DFT results

Sr$_{2}$Pd$_{2}$Ag(100) surface (P4/mbm, No. 127), 14.8 Å film; HSE06 hybrid DFT; density of states within about 0.2 eV of the Fermi energy: 0.335 states/eV per atom
Ta$_{3}$TiC$_{2}$Sn$_{2}$(11$\bar{2}$0) surface (P3m1, No. 156), 8.0 Å film; r2SCAN meta-GGA; density of states within about 0.2 eV of the Fermi energy: 0.516 states/eV per atom
Ca$_{2}$VIr$_{3}$(10$\bar{1}$0) surface (P6$_{3}$/mmc, No. 194), 4.7 Å film; r2SCAN meta-GGA; density of states within about 0.2 eV of the Fermi energy: 0.943 states/eV per atom
Fe$_{5}$AlSi$_{4}$ (P4/mmm, No. 123); BEEF-vdW; density of states within about 0.2 eV of the Fermi energy: 0.296 states/eV per atom
Ti$_{5}$TaIn$_{4}$(110) surface (P4/mmm, No. 123), 8.3 Å film; DFT (PBEsol); density of states within about 0.2 eV of the Fermi energy: 1.371 states/eV per atom
Cu$_{2}$SiSe$_{4}$(101) surface (I$\bar{4}$2m, No. 121), 4.7 Å film; r2SCAN meta-GGA; density of states within about 0.2 eV of the Fermi energy: 1.031 states/eV per atom
AgCu9 (P4/mmm), (110) surface, 3.7 Å film; r2SCAN meta-GGA (remark: doubtful); density of states within about 0.2 eV of the Fermi energy: 0.222 states/eV per atom
NiAgCu$_{2}$ (I4/mmm, No. 139); DFT-LDA; density of states within about 0.2 eV of the Fermi energy: 0.453 states/eV per atom; average v$_{F}$: 5.564 10⁵ m/s
YPt$_{5}$Al$_{2}$(100) surface (I4/mmm, No. 139), 4.1 Å film; r²SCAN+SOC (remark: doubtful); density of states within about 0.2 eV of the Fermi energy: 0.483 states/eV per atom
Ti3PdNi2 (P4/mmm); HSE06 hybrid DFT; density of states within about 0.2 eV of the Fermi energy: 0.953 states/eV per atom
HfPtGe(10$\bar{1}$0) surface (P$\bar{6}$2m, No. 189), 5.8 Å film; HISS; density of states within about 0.2 eV of the Fermi energy: 0.560 states/eV per atom
SrMgZn2Ge2 (P-3m1), (11-20) surface, 8.6 Å film; DFT-LDA; density of states within about 0.2 eV of the Fermi energy: 0.139 states/eV per atom
ScTiPd2 (P4/mmm), (110) surface, 4.5 Å film; HSE06 hybrid DFT (remark: doubtful); density of states within about 0.2 eV of the Fermi energy: 0.861 states/eV per atom
CaPd$_{4}$In$_{2}$, (100)-oriented film, about 12 Å thick (on the ordered crystal's own axes); HSEsol; density of states within about 0.2 eV of the Fermi energy: 0.329 states/eV per atom
Co2Cu2Al (I4/mmm), (001) surface, 14.2 Å film; HISS (remark: doubtful: the cells may be in different spin or electronic states, so their differences needn't come from the stated change); density of states within about 0.2 eV of the Fermi energy: 0.243 states/eV per atom; spin polarization around the Fermi energy: -9.73 %; highest spin magnetic moment among all atomic sites: 1.704 μ_B
BaIr (P63/mmc), (11-20) surface, 5.3 Å film; DFT (PBEsol) (remark: doubtful); density of states within about 0.2 eV of the Fermi energy: 0.478 states/eV per atom
Ti$_{2}$MoMn$_{3}$, (110)-oriented film, about 8 Å thick, with Re for the outermost Mn; DFT (PBEsol); density of states within about 0.2 eV of the Fermi energy: 0.915 states/eV per atom
NiAgAl$_{2}$(110) surface (P4/mmm, No. 123), 6.1 Å film; DFT (PBEsol) (remark: doubtful); density of states within about 0.2 eV of the Fermi energy: 0.261 states/eV per atom
MgCu$_{5}$(10$\bar{1}$0) surface (R32, No. 155), 3.9 Å film; DFT (PBEsol); density of states within about 0.2 eV of the Fermi energy: 0.381 states/eV per atom
CaYPt$_{2}$ (Amm2, No. 38); r²SCAN+SOC; density of states within about 0.2 eV of the Fermi energy: 0.454 states/eV per atom; average v$_{F}$: 4.956 10⁵ m/s
Au$_{3}$O$_{4}$(010) surface (P2$_{1}$/c, No. 14), 13.6 Å film; DFT (PBEsol); density of states within about 0.2 eV of the Fermi energy: 0.610 states/eV per atom
Rh$_{3}$Cu$_{4}$(110) surface (I4/mmm, No. 139), 9.4 Å film; DFT-LDA; density of states within about 0.2 eV of the Fermi energy: 1.319 states/eV per atom
Y3PdZn2 (P4/mmm); HSE06 hybrid DFT; density of states within about 0.2 eV of the Fermi energy: 0.537 states/eV per atom
Ti$_{2}$NbGe$_{6}$(001) surface (C222, No. 21), 20.2 Å film; HSE06 hybrid DFT; density of states within about 0.2 eV of the Fermi energy: 0.390 states/eV per atom
Sc$_{2}$SbTe(110) surface (P4/mmm, No. 123), 14.5 Å film; r2SCAN meta-GGA; density of states within about 0.2 eV of the Fermi energy: 0.523 states/eV per atom
Sr$_{2}$NiCu(10$\bar{1}$0) surface (P6$_{3}$/mmc, No. 194), 10.8 Å film; DFT (PBEsol); density of states within about 0.2 eV of the Fermi energy: 0.618 states/eV per atom
RhPt8Pd2 (C2/m), (001) surface, 17.8 Å film; DFT (PBEsol); density of states within about 0.2 eV of the Fermi energy: 1.803 states/eV per atom
NbNi$_{2}$Al(110) surface (P4/mmm, No. 123), 9.8 Å film; r2SCAN meta-GGA; density of states within about 0.2 eV of the Fermi energy: 0.640 states/eV per atom
Zr$_{5}$In$_{3}$ (Fmmm, No. 69); r2SCAN meta-GGA; density of states within about 0.2 eV of the Fermi energy: 0.974 states/eV per atom
Nb2MnSi2 (P4/mbm), (100) surface, 12.6 Å film; BEEF-vdW (remark: not the ground state); density of states within about 0.2 eV of the Fermi energy: 0.770 states/eV per atom; spin polarization around the Fermi energy: 3.28 %; highest spin magnetic moment among all atomic sites: 3.335 μ_B
Zr$_{4}$SnC$_{2}$Se(11$\bar{2}$0) surface (P$\bar{6}$m2, No. 187), 8.5 Å film; DFT (PBEsol); density of states within about 0.2 eV of the Fermi energy: 0.500 states/eV per atom
CuAu$_{5}$Sn$_{4}$(110) surface (I4, No. 79), 17.8 Å film; HSE06 hybrid DFT; density of states within about 0.2 eV of the Fermi energy: 0.349 states/eV per atom